Calculated properties

formula	case	theory	remark	segregation energy from the film's middle (negative if favorable) [eV per Zr]
free-standing (101)-oriented anatase TiO2 film (I41/amd, 6 cation layers thick)	2×1 cell, bare, doped with 1 Zr for Ti per 39 Å² cell, dopants in the outermost cation layer	PBEsol on r2SCAN+rVV10 geometries	the same calculation in r2SCAN+rVV10 missed its lab check	-0.105